HSE06 gives a neutral vacant Ge site in Pd6Ge2S (P31m) (27-site supercell) an electronic DOS in a window of about ±0.4 eV centered on the Fermi energy of 0.258 states/eV per atom.

r2SCAN+D3(BJ) predicts that a (010)-oriented InGaAlP3 surface (Cc) (film 5.9 angstroms in thickness) has an ionization energy of 5.49 eV.